formula & symmetry & case & theory & remark & result & measured \\
\hline
In2NAs & P3m1 & - & PET-OMAD-S (machine-learned potential) & - & heat of formation 0.12 eV atom⁻¹ & - \\
Mg$_{3}$ZnCd$_{2}$Te$_{6}$ & P31m, trigonal & - & PBEsol & - & heat of formation -0.60 eV atom⁻¹ & - \\
SnPtSe$_{4}$ & P2/m, monoclinic & - & PBE+D3(BJ) & - & V/N 22.4 Å3/atom & - \\
Ag$_{2}$Ga$_{2}$TeSe$_{3}$ & Fmm2, orthorhombic & Pb substituting for Ga, 1 in 8 & r2SCAN+rVV10 & - & ΔE$_{sub}$ 1.06 eV & - \\
TiSiC$_{2}$ & R3m, rhombohedral & N substituting for C (next to 1 Si and 3 Ti), 1 in 14 & r2SCAN & - & a 3.176 Å; unit cell dimension c 15.99 Å; mean distance between the dopant and its 4 nearest neighbours 1.950 Å; volume change per atom -0.667 % & - \\
Li$_{2}$Te & - & thin (111)-oriented layer, about 11 Å thick, with Na for the outermost Li & HSE03 & - & computed E$_{gap}$ 2.00 eV & - \\
Th2Al & - & (101) film, about 9 Å thick, with Ga for the outermost Al & PBEsol & - & average nearest-neighbor distance ⟨d$_{NN}$⟩ 3.009 Å; thickness excluding van der Waals radii 7.206 Å; nearest-neighbor distance between a substituted site and the rest of the film 2.798 Å & - \\
Sn$_{2}$Si$_{4}$C$_{5}$Ge & Pm, monoclinic & neutral Li in an interstitial position, 24-atom cell & PBEsol & - & density of states within about 0.4 eV of the Fermi energy 0.114 states/eV per atom & - \\
VTaC$_{2}$ & P4/mmm, tetragonal & (110) surface plane, 6.5 Å film & PBEsol & doubtful: it includes the strain energy of another functional's geometry & surface energy γ 1.79 J m⁻² & - \\
Ga3Al2Sb5 & I-4m2 & (100) surface, 4.4 Å film & PBE & - & surface energy γ 0.40 J m⁻² & - \\
GeSi7 & R3m & neutral H interstitial, 32-atom cell & PBEsol & doubtful & net spin magnetic moment per cell 0.023 Bohr magnetons; maximum site-projected spin moment 0.002 Bohr magnetons & - \\
BaBiO2Cl & Cmcm & (100) surface, 5.8 Å film & PBEsol+D3(BJ) & doubtful: it includes the strain energy of another functional's geometry & surface energy γ 1.07 J m⁻² & - \\
Na$_{2}$Re$_{2}$AsP & P4mm, tetragonal & under +3% of biaxial strain in the (001) plane & optB88-vdW & - & density of states within about 0.4 eV of the Fermi energy 0.574 states/eV per atom & - \\
HfWN$_{2}$ & P$\bar{6}$m2, hexagonal & (11$\bar{2}$0) surface plane, 3.7 Å film & LDA & - & density of states within about 0.2 eV of the Fermi energy 0.595 states/eV per atom & - \\
LiNbO3-type LiTaO$_{3}$ & - & (11$\bar{2}$0) surface plane, 5.1 Å film & PBE0@PBE & - & electron affinity (EA) 1.51 eV & - \\
rutile-type ZrO$_{2}$ & P4$_{2}$/mnm, tetragonal & (001) surface plane, 4.8 Å film & PBE & - & electron affinity (EA) 1.94 eV & ZrO2 (phase not stated): electron affinity 2.5 eV \\
GeSi$_{2}$C$_{2}$Sn & Cm, monoclinic & - & PBEsol & - & mean interatomic distance between germanium and its 5 nearest neighbouring atoms 2.496 Å & - \\
CuAuTe & Cmcm, orthorhombic & (010) surface plane, 13.3 Å film & LDA & - & computed E$_{gap}$ 0.00 eV & - \\
SnSi$_{5}$ & P2$_{1}$/m, monoclinic & neutral Si vacancy (site 1 of 5), 24-atom cell, Sn-rich & PET-OMAD-S (machine-learned potential) & - & formation energy E$_{f}$ 2.05 eV & - \\
Nb$_{2}$GaC & P6$_{3}$/mmc, hexagonal & (10$\bar{1}$0) surface plane, 8.0 Å film & LDA & - & average nearest-neighbor distance ⟨d$_{NN}$⟩ 2.258 Å; vertical distance between the film's topmost and bottommost nuclei 6.807 Å; shortest interatomic distance 2.097 Å & - \\
NdMn$_{6}$Si$_{6}$ & P6/mmm, hexagonal & - & PBE & doubtful & density of states within about 0.4 eV of the Fermi energy 1.244 states/eV per atom; DOS spin polarization near E$_{F}$ -36.95 %; maximum site-projected spin moment 2.956 Bohr magnetons & - \\
D023 HfAl$_{3}$ & - & (100) surface plane, 4.0 Å film & r2SCAN+rVV10 & doubtful: it includes the strain energy of another functional's geometry & surface energy γ 2.00 J m⁻² & - \\
Heusler Ni$_{2}$MnSn & - & (110) surface plane, 4.2 Å film & PBEsol & - & magnetization M 1.13 μB per atom & - \\
TiMoTe$_{4}$ & P$\bar{6}$m2, hexagonal & neutral O in an interstitial position, 24-atom cell & PBE & - & density of states within about 0.4 eV of the Fermi energy 0.363 states/eV per atom & - \\